DFT results

Calculations on thermal ALD of Mo on Mo(110) using MoO2Br2 and Zn(C2H5)2 (doses: 10 Pa for 2 s then 100 Pa for 10 s, with 5 s purges) with a mean-field microkinetic model on r2SCAN+rVV10//rev-vdW-DF2 (worse than guessing on published processes) (remark: this model missed its lab check; saturation is unsure, as dense layers rebuild the surface; no growth of Mo, with solid C favoured; that may be false, as this functional puts deposition too far uphill) yield a net Mo atom uptake per ALD cycle at 100 °C of 0.00 atoms/nm² and a net Mo atom uptake per ALD cycle at 300 °C of 0.00 atoms/nm².